formula & space group & case & method & remark & mean lattice thermal conductivity at 300 K by the Boltzmann equation in r2SCAN+U [W/(m K)] & lattice thermal conductivity in its worst direction at 300 K by the Boltzmann equation in r2SCAN+U [W/(m K)] & ratio of the best direction's lattice thermal conductivity to the worst's at 300 K by the Boltzmann equation in r2SCAN+U \\
\hline
BaW$_2$O$_6$ & C2/m & temperature: 300 & Boltzmann equation in r²SCAN+U & without scattering by spins & 3.54 & 2.17 & 2.01 \\